Calculated properties

Q: What does HSEsol give for GaCu2Ag4 (I4/mmm)?
A: The calculated bandgap energy is 0.00 eV.

Task: estimate the vdW-DF2 result for ordered Ga0.5Al1.5AsBi (Cm).
Answer: volume 30.4 Å³/atom

Q: What does DFT (PBEsol) give for Sb2ScAlO6 (R3m) (+2.25% shear strain between [1-100] and [0001])?
A: The lowest ω_opt(Γ) (< 0 if imaginary) is 42.94 cm-1, the ⟨ε∞⟩ is 5.111 and the n∞ (orientational average) is 2.261.

Task: estimate the DFT (PBEsol) result for tantalum (Ta) (Im-3m) (+1.2% uniaxial strain along [111]).
Answer: resistivity–mean free path product in the basal plane 4.138 10⁻¹⁶ Ω m², ρλ figure of merit for c-axis transport 4.104 10⁻¹⁶ Ω m², elastic strain energy 1.405 meV atom⁻¹ and axial stress under uniaxial loading (tensile positive) 2.223 GPa